## hexagonal Mn₅Si₃ in P6₃/mcm, No. 193
LDA results
magnetic moment: 0.00 Bohr magnetons per atom

## Cr2N in P-31m
LAK results
remark: in its own antiferromagnetic order
magnetic moment: 0.00 Bohr magnetons per atom

## Ho-211 (BaHo₂CuO₅)
revPBE+D3 results
remark: in its own antiferromagnetic order; 4f moments left out
magnetic moment: 0.00 Bohr magnetons per atom

## B2 HoRh
PBEsol results
remark: 4f moments left out
magnetic moment: 0.00 Bohr magnetons per atom